Computed values

CuHg$_{2}$AlS$_{4}$ in #82 was studied in PBEsol (remark: doubtful: the gap is so narrow that the bands may be inverted), where its reciprocal of the direction-averaged inverse hole effective mass equals 0.149 m0.

CsK$_{2}$Ag$_{3}$Sb$_{2}$ in #166 was studied in r2SCAN (remark: doubtful), where its reciprocal of the direction-averaged inverse hole effective mass equals 0.562 m0.

MgCd2HgS4 in I-42m was studied in r²SCAN+D4, where its reciprocal of the direction-averaged inverse hole effective mass equals 0.510 m0.

yttrium orthotantalate in #36 was studied in r²SCAN+rVV10 (remark: doubtful), where its reciprocal of the direction-averaged inverse hole effective mass equals 2.144 m0.

Within PBEsol, TiSnGe2O8 in Imm2, no. 44 is found to have a reciprocal of the direction-averaged inverse hole effective mass of 1.494 m0, a polycrystalline shear modulus in the Voigt-Reuss-Hill approximation of 106.5 GPa, a modulus of elasticity (Hill average) of 274.1 GPa, an isotropic Poisson ratio (VRH) of 0.287 and a polycrystalline P-wave velocity of 7.787 km/s.

CsAcTeSe in #160 was studied in AM05, where its reciprocal of the direction-averaged inverse hole effective mass equals 0.682 m0.

CsRbS in P42/mmc was studied in MN15-L, where its reciprocal of the direction-averaged inverse hole effective mass equals 2.244 m0.

CdZn$_{3}$Se$_{2}$Te$_{2}$ in #6 was studied in PBEsol, where its reciprocal of the direction-averaged inverse hole effective mass equals 0.175 m0.